Simulation summary

WMoS2Te2 (space group Cm, no. 8) by r2SCAN+D3(BJ) -> formation energy from the elements -0.55 eV/atom
Ca2TiMnO6 (space group P4/mmm, no. 123) by WC (remark: doubtful: it includes the strain energy of another functional's geometry) -> formation energy from the elements -2.74 eV/atom
Ge2Sn3SiN8 (space group Pm, no. 6) by SevenNet-l3i5+D3(BJ) (machine-learned potential) -> formation energy from the elements -0.11 eV/atom
SnPtS2Se2 (space group P2/m, no. 10) by MACE-MPA-0+D3(BJ) (machine-learned potential) -> formation energy from the elements -0.46 eV/atom
Ta4MoWC2N4 (space group Cm) by PET-OMat-S (machine-learned potential) -> formation energy from the elements -0.85 eV/atom
Na2LiRh3O6 (space group C2/m, no. 12) by revPBE (remark: doubtful: it includes the strain energy of another functional's geometry) -> formation energy from the elements -1.07 eV/atom
BaSr2Hg3 (space group P-3m1, no. 164) by revPBE (remark: doubtful: it includes the strain energy of another functional's geometry) -> formation energy from the elements -0.50 eV/atom
Th4AsP3Te4 (space group I-42m, no. 121) by r2SCAN -> formation energy from the elements -1.35 eV/atom
Bi2SSeTe (space group R3m, no. 160) by PBE+D3(BJ) -> formation energy from the elements -0.39 eV/atom
WMoS2Se2 (space group Cm) by vdW-DF (remark: doubtful: it includes the strain energy of another functional's geometry) -> formation energy from the elements -0.66 eV/atom
HfTa2Si6 (space group C222, no. 21) by PBEsol -> formation energy from the elements -0.59 eV/atom
Ba2PCl (space group R-3m, no. 166) by LDA -> formation energy from the elements -1.77 eV/atom